Calculated properties

## C$_{7}$H$_{5}$N$_{4}$Tl in C2/c
r2SCAN+rVV10 results
bulk modulus: 17 GPa

## AlPdY$_{2}$ in P4/mmm
DFT-r2SCAN results
colour CIELAB (L*): 74
colour CIELAB (a*): 2
colour CIELAB (b*): 7
colour CIELAB (C*): 7

## MnZn$_{2}$Ac$_{3}$O$_{9}$ in P$\bar{3}$m1
r2SCAN+U results
nearest neighbours (Mn–O): 1.90 Å
nearest neighbours (Zn–O): 1.99 Å
nearest neighbours (Ac–O): 2.78 Å

## AmAuRaSe$_{3}$ in Cmcm
r2SCAN+rVV10 results
mean Bader charge (Ra): 1.49 e
mean Bader charge (Au): -0.20 e
mean Bader charge (Am): 1.62 e
mean Bader charge (Se): -0.97 e

## AgGe$_{4}$Te$_{5}$ in I4/mmm
r2SCAN+rVV10 results
states at Fermi level with spin-orbit coupling: 0.29 per eV per atom

## InAuTi$_{2}$ in P4/mmm
DFT-r2SCAN results
interband ε2 (3 eV): 11
interband ε2 (5 eV): 16

## ScCaB$_{12}$ in P4/mmm
DFT-r2SCAN results
resistivity times mean free path along worst axis: 53.1 ×10⁻¹⁶ Ω m²

## ZrPtZn3 in P21/m
DFT-r2SCAN results
permittivity at 633 nm (ε1): -0.46
permittivity at 633 nm (ε2): 20